With r²SCAN, we obtain for orthorhombic In5PtPdSr in Imm2 a density of states at the Fermi level with spin-orbit coupling of 0.28 per eV per atom.

With r²SCAN, we obtain for cubic GaAuCuSc in F-43m a density of states at the Fermi level with spin-orbit coupling of 0.36 per eV per atom.

With r²SCAN, we obtain for monoclinic Pt2Ni3Mo in C2/m a density of states at the Fermi level with spin-orbit coupling of 0.92 per eV per atom.

Calculations on tetragonal PtCo2Mo in I-4m2 with r²SCAN yield a density of states at the Fermi level with spin-orbit coupling of 0.53 per eV per atom.

Calculations on orthorhombic Al5GaIr6 in Cmmm with r²SCAN yield a density of states at the Fermi level with spin-orbit coupling of 0.20 per eV per atom.

With r²SCAN, we obtain for PdAu in Pm-3m a density of states at the Fermi level with spin-orbit coupling of 0.64 per eV per atom.

Calculations on orthorhombic PtLaSi2 in Cmcm with r²SCAN yield a density of states at the Fermi level with spin-orbit coupling of 0.34 per eV per atom and an atomization energy per atom with SOC of 5.67 eV atom⁻¹.

With r²SCAN, we obtain for orthorhombic Bi2In8Zn in Immm a density of states at the Fermi level with spin-orbit coupling of 0.45 per eV per atom.

With r2SCAN+rVV10, we obtain for monoclinic MnAgCsTe3 in P2_1/m a density of states at the Fermi level with spin-orbit coupling of 0.41 per eV per atom.

With r²SCAN, we obtain for ScNiPdAu in I-4m2 a density of states at the Fermi level with spin-orbit coupling of 0.37 per eV per atom.

With r²SCAN, we obtain for Au12Zn5Al2 in C2/m a density of states at the Fermi level with spin-orbit coupling of 0.25 per eV per atom.

Calculations on orthorhombic Pt6B in Fddd with r²SCAN yield a density of states at the Fermi level with spin-orbit coupling of 0.86 per eV per atom and an atomization energy per atom with SOC of 5.38 eV atom⁻¹.

Calculations on tetragonal GaAuZr2 in P4/mmm with r²SCAN yield a density of states at the Fermi level with spin-orbit coupling of 0.83 per eV per atom.

With r²SCAN, we obtain for tetragonal IrRu3Y2Ge4 in P-4m2 a density of states at the Fermi level with spin-orbit coupling of 0.41 per eV per atom.

Calculations on rhombohedral TaTi3Te8 in R-3m with r2SCAN+rVV10 yield a density of states at the Fermi level with spin-orbit coupling of 0.45 per eV per atom.

Calculations on tetragonal Zn2AuPt in P4/mmm with r²SCAN yield a density of states at the Fermi level with spin-orbit coupling of 0.30 per eV per atom.

With r²SCAN, we obtain for monoclinic Sn2IrMg2 in C2/m a density of states at the Fermi level with spin-orbit coupling of 0.37 per eV per atom.

With r2SCAN+rVV10, we obtain for monoclinic In2BiCaTe4 in P2/m a density of states at the Fermi level with spin-orbit coupling of 0.32 per eV per atom.

Calculations on cubic Mn4CaSb12 in Im-3 with r²SCAN yield a density of states at the Fermi level with spin-orbit coupling of 0.42 per eV per atom.

With r²SCAN, we obtain for hexagonal SnHf4C2Te in P-6m2 a density of states at the Fermi level with spin-orbit coupling of 0.29 per eV per atom.

With r²SCAN, we obtain for Ti5Bi in Cmmm a density of states at the Fermi level with spin-orbit coupling of 0.84 per eV per atom.

Calculations on tetragonal Sn2Ni2Gd in P4/nmm with r²SCAN yield a density of states at the Fermi level with spin-orbit coupling of 0.47 per eV per atom.

With r²SCAN, we obtain for tetragonal InAu4Cu4 in I4/m a density of states at the Fermi level with spin-orbit coupling of 0.22 per eV per atom.

Calculations on rhombohedral ZnPt6Ca2B in R-3m with r²SCAN yield a density of states at the Fermi level with spin-orbit coupling of 0.35 per eV per atom and an atomization energy per atom with SOC of 4.99 eV atom⁻¹.